Q: What does transition-state theory on RPBE//r2SCAN+rVV10 give for the etch step (*O)3Si(OH) + HF(g) + NH3(g) → (*O)2SiF(OH) + *OH + NH3(g) (HF breaking the Si-O back bond, with NH3 as the proton's relay) on amorphous SiO2 with 2.1 OSiMe3 and 2.1 OH per nm² (at the Si that starts bonded to O at 1.60, O at 1.61, O at 1.62 and O at 1.65 Å, whose 1.61 Å bond breaks, 1.45 nm² cell) (remark: r2SCAN+rVV10 missed its lab check on barriers; a lower path may exist; a proton is already shared or passed in the adsorbed state; one patch of a glass that a learned potential made; one site of one small amorphous model; the products lie above the transition state)?
A: The log₁₀ of the surface reaction rate constant k (s⁻¹) from the adsorbed state at 25 °C is -10.9 and the log₁₀ of the surface reaction rate constant k (s⁻¹) from the adsorbed state at 250 °C is -0.4.